compound & symmetry & functional & remark & electron band mass [m_0] \\
\hline
AgCuHgGeS$_4$ & I$\bar{4}$ & HSE06 hybrid DFT & - & 0.15 \\
NaLaSn$_2$O$_6$ & R3 & HSE06 hybrid DFT & - & 0.39 \\
CdPb4Te5 & I4/mmm & r2SCAN meta-GGA & - & 0.17 \\
MgY4Se7 & Cm & r2SCAN meta-GGA & - & 0.57 \\
In2ScAlAs4 & R3m & DFT-LDA & - & 0.07 \\
ZnCd$_3$O$_2$S$_2$ & C2 & r2SCAN meta-GGA & - & 0.12 \\
AlZn₂KO₄ & No. 121 & HSE06 hybrid DFT & - & 0.32 \\
AgHfPO5 & C2/c & GGA-PBEsol & - & 0.52 \\
CaMgSe2 & P4/mmm & vdW-DF-cx & - & 0.28 \\
Cs$_2$SrZn$_2$Se$_4$ & C2/m & optB88-vdW & - & 0.22 \\
SrB$_2$Se$_4$ & Cccm & GGA-PBEsol & - & 0.51 \\
GdRhH$_6$ & R$\bar{3}$m & HSE06 hybrid DFT & - & 0.48 \\
Cs$_2$KZrOCl$_5$ & I4mm & GGA-PBEsol & doubtful & 1.90 \\
Sr$_2$YSbO$_6$ & C2/m & TASK & - & 0.55 \\
PbCd$_2$SeS$_2$ & Cm & TPSS & - & 0.52 \\
InGaAl4Sb6 & P3m1 & HLE17 & - & 0.05 \\